Computed values

We ran mBEEF on a two-dimensional crystal of In6TeS2Se3 (remark: doubtful) and found that its electron affinity χ is 4.3 eV.
When the (010) facet of Sc2Sr2O5 (C2/m, #12) (6.2 Å thick) is calculated with HSE06, the electron affinity χ is 1.0 eV.
When the (100) surface of Ba2HfSe4 (I4/mmm) (7.7 Å film) is calculated with r2SCAN, the electron affinity χ is 3.2 eV.
We ran HSE06 on the (11-20) surface of SrCu2Se2 (P-3m1) (8.2 Å film) and found that its electron affinity χ is 2.5 eV.
When the (010) facet of InAuLa (Pnma, #62) (9.6 Å thick) is calculated with AM05, the electron affinity χ is 3.1 eV.
When a sheet of HfPt3S8 (C2/m) (1 layer) is calculated with HSE06+D3, the electron affinity χ is 4.8 eV.
When the (100) facet of AlIn4P5 (I-4m2, #119) (8.2 Å thick) is calculated with HSEsol, the electron affinity χ is 3.8 eV.
We ran PBEsol on the (010) facet of YCaO2Cl (C2/m, #12) (7.9 Å thick) and found that its electron affinity χ is 1.6 eV.
When the (100) facet of ZnLiKTe2 (I-4m2, #119) (13.0 Å thick) is calculated with PBEsol, the electron affinity χ is 3.0 eV.
When the (010) facet of NiBa2B2O6 (C2/m, #12) (7.9 Å thick) is calculated with rMS-RPBEl, the electron affinity χ is 3.2 eV.
When the (001) facet of CdGeO3 (C2/c, #15) (5.3 Å thick) is calculated with mBEEF, the electron affinity χ is 4.6 eV.
We ran HSE06 on the (001) facet of AlVF5 (Immm, #71) (7.6 Å thick) and found that its electron affinity χ is 3.9 eV.
When the (010) facet of MoCaBa2O6 (C2/m, #12) (11.7 Å thick) is calculated with PBEsol, the electron affinity χ is 2.9 eV.
We ran r²SCAN+rVV10 on the (010) surface of Rb2CaZn2Se4 (C2/m) (8.2 Å film) and found that its electron affinity χ is 2.6 eV.
When the (010) facet of Sr2ZnNBi (P2_1/m, #11) (8.4 Å thick) is calculated with HSE06, the electron affinity χ is 2.7 eV.
We ran BEEF-vdW on the (001) facet of SrTeO4 (P2/c, #13) (10.6 Å thick) and found that its electron affinity χ is 4.6 eV.